First-principles data

When ZnS in P3m1, no. 156 (+2.4% (0001) biaxial strain, out-of-plane dimension fixed) is calculated with HSE06, the calculated band-gap energy is 3.1 eV. As measured, unstrained ZnS (phase not stated) has a band gap of 3.7 eV (bulk).

When La2Zr2O5Te2 in I4/mmm, no. 139 (P = 3 GPa) is calculated with CAM-B3LYP, the calculated band-gap energy is 4.3 eV.

When Sr4ZnIn in P4/mmm, no. 123 (+2.4% strain along the [001] axis, no transverse cell relaxation) is calculated with r2SCAN, the calculated band-gap energy is 0.0 eV.

We ran PBE0 on AlB2N3 in P3m1 (+2% biaxial strain in the (11-20) plane) and found that its calculated band-gap energy is 5.0 eV.